Computed values

Compound	Space group	System	Method	Remark	Result
Co₇Sn	#225	-	PET-OMat-S (machine-learned potential)	-	bulk elastic modulus 159 GPa
C4N5S3	P-1	+2% biaxial strain in the (100) plane	vdW-DF3-opt1	-	computed Eg 0.00 eV
La6Al2NO	Fm-3m	-3% biaxial strain in the (110) plane, other dimensions held	GGA-PBEsol	doubtful	N(E) within ~0.2 eV of EF 0.445 states/eV per atom
AgCu₄NiSn₂	#25	-	r²SCAN	-	N(E) within ~0.2 eV of EF 0.347 states/eV per atom